First-principles data

1. Cu_4 on TiN(111) with the next N plane completely substituted by O, most favorable adsorption geometry found, cluster unreacted with the surface: r2SCAN+rVV10 (remark: this method missed its lab check; an idealized termination) binding energy per atom against isolated adatoms (positive if bound) 0.63 eV, energy to detach one atom as an isolated adatom 1.03 eV, energy per atom relative to the bulk metal 1.51 eV, binding energy per atom against free atoms (positive if bound) 2.63 eV, energy to split into adsorbed clusters of 2 and 2 atoms 2.46 eV
2. cluster of 6 Ti atoms on Si(111) with each top Si atom bonded to one CH3, most favorable adsorption geometry found, cluster unreacted with the surface: rev-vdW-DF2 (remark: the same calculation in r2SCAN+rVV10 missed its lab check; an atom lies within the surface; may include a change of the surface itself; includes the cost of raising sunken adatoms to the surface; rests on an intact structure that is metastable against reacting with the surface) binding energy per atom against isolated adatoms (positive if bound) 0.68 eV, energy to detach one atom as an isolated adatom 1.46 eV
3. 4-atom Mo cluster on α-cristobalite SiO2(101) with 4.9 F per 100 Å², most favorable adsorption geometry found, cluster unreacted with the surface: HSE06+D3(BJ)//r2SCAN+rVV10 (remark: the same calculation in r2SCAN+rVV10 missed its lab check; rests on an intact structure that is metastable against reacting with the surface) binding energy per atom against isolated adatoms (positive if bound) 1.92 eV, binding energy per atom against free atoms (positive if bound) 2.25 eV, energy to split into adsorbed clusters of 2 and 2 atoms 3.14 eV